DFT results

Crystal	System	Functional	Remark	Result
reaction of [MoOF4(H2O)] with HF in water to give [MoOF4(HF)] and H2O	-	r²SCAN-D4/SMD//B3LYP-D4 with no outer waters	not checked against measurements, and ωB97M-V/SMD's mean absolute error on binding constants is 8.1 log units	decimal logarithm of the equilibrium constant K at 25 °C -6.3
amorphous TiO2 with 4.1 OH per nm²	reaction O-H* + Hf(OiPr)4 → O-Hf(OiPr)3* + iPrOH (Hf(OiPr)4 = tetraisopropoxohafnium), 1.46 nm² cell, gas at 10 Pa	transition-state theory on r²SCAN+rVV10	this method missed its lab check on sticking probabilities; no saddle was found; one patch of a glass that a learned potential made; the path is probably at a poor site	log10 of the reactive uptake coefficient at 250 °C 0.0
gas-phase reaction InCl2(NEt2) → InCl2(NHEt) + C2H4	-	r²SCAN-D4//PBE0-D3(BJ)	not checked against measurements; the program warned about an electronic state	ΔH‡_298K for a single step 234.9 kJ/mol
fragmentation of gaseous SiH2F2⁺ to SiHF2⁺ and a neutral H atom	-	ωB97M-V//ωB97X-D3(BJ)	not checked against measurements	0 K dissociation energy 0.32 eV